Crystal & Case & Method & Remark & Energy of the crystal that it was cut from relative to the bulk monoclinic (P21/c) phase [meV per cation] \\
\hline
free-standing (011) slab of polar orthorhombic (Pca21) HfO$_{2}$ with 8 cation layers & polar axis [001], no adsorbates & r²SCAN+rVV10 & not checked against measurements & 44.8 \\
vacuum-separated Hf$_{0.5}$Zr$_{0.5}$O$_{2}$ (101) slab containing 8 cation planes and constructed from the nonpolar orthorhombic structure (space group Pbcn) & Miller indices referred to a 4.9 × 5.7 × 5.2 Å cell, alternating Hf and Zr planes, 2 H$_{2}$O adsorbed per 41 Å² cell on each surface & one-shot HSE06 on r²SCAN+rVV10 orbitals and geometries & not checked against measurements & 82.2 \\